Compound; Symmetry; Functional; Result
Ti2Cu; Cmcm; r2SCAN meta-GGA; ρλ product along the least favorable axis 28.0 ×10⁻¹⁶ Ω m²
YSGG garnet; -; r2SCAN meta-GGA; "O quadrupolar coupling constant CQ (absolute value) 3.47 MHz; highest O NQR frequency 1.03 MHz"
Fr2YbF6; P-62m; r2SCAN meta-GGA; "Yb–F nearest-neighbor distance 2.16 angstrom; Fr–F nearest-neighbor distance 3.02 angstrom"
MgZrInAl; Pmmm; r2SCAN meta-GGA; E_form -0.4 eV per atom
Ca2Rh4Sn3; Cmce; r2SCAN meta-GGA; "volume-normalized absorption cross section of a small nanosphere in water (400–700 nm) 22 μm²/μm³; volume-normalized absorption cross section of a small nanosphere in water (700–1350 nm) 5.3 μm²/μm³"
Y4NiPt3; Pmm2; r2SCAN meta-GGA; "Ni–Pt nearest-neighbor distance 2.69 angstrom; minimum Pt–Pt interatomic distance 2.86 angstrom; Y–Pt nearest-neighbor distance 2.86 angstrom; Y–Ni nearest-neighbor distance 2.92 angstrom"
CsTe3Se; P-1; r²SCAN+rVV10; E_form -0.5 eV per atom
SmZnSn; P6_3/mmc; r2SCAN meta-GGA; ρλ product along the least favorable axis 99.0 ×10⁻¹⁶ Ω m²
Sn3W(PO4)6; R3; r2SCAN meta-GGA; stiffness coefficient c15 -1.3 GPa
RbHoO2; R-3m; r2SCAN meta-GGA; "ratio of bulk modulus to shear modulus 1.68; longitudinal elastic wave velocity (vl) 4.85 km/s; shear sound velocity 2.79 km/s; mean sound velocity vm 3.10 km/s; T_Debye 360 K; minimum lattice thermal conductivity κ_min 0.88 W/(m·K)"
Bi4V2O11; P1; r²SCAN shifted to the HSE06 gap; "principal index of refraction at λ = 589 nm with vibration direction 23° from c 2.13; refractive index at 589 nm nearly normal to the ac plane 2.15; n(589 nm) at 37° from the a axis 2.23"
C15H10BrFO3S; P-1; r²SCAN+rVV10; "average QTAIM atomic volume of C 10.1 Å3; average QTAIM atomic volume of H 6.1 Å3; average QTAIM atomic volume of O 16.7 Å3; average QTAIM atomic volume of S 6.7 Å3; average QTAIM atomic volume of Br 35.8 Å3; average QTAIM atomic volume of F 15.9 Å3"
Fe7Ti3O15; Cc; r²SCAN+U; theoretical energy gap 0.9 eV
LiSrBiS3; P21/m; r2SCAN meta-GGA; "Bader partial charge averaged over Li sites 0.87 e; Bader partial charge averaged over Sr sites 1.56 e; Bader partial charge averaged over Bi sites 1.38 e; Bader partial charge averaged over S sites -1.27 e"
Zr2Rh5AlB2; P4/mbm; r2SCAN meta-GGA; "Al quadrupolar coupling constant CQ (absolute value) 2.94 MHz; highest Al NQR frequency 0.882 MHz; main component Vzz of the EFG tensor at B -0.30 ×10²¹ V/m²; quadrupole asymmetry parameter for boron 0.27; B quadrupolar coupling constant CQ (absolute value) 0.296 MHz; highest B NQR frequency 0.150 MHz"
In4GeS3; Pmmn; r²SCAN+rVV10; DOS(EF) 0.20 per eV per atom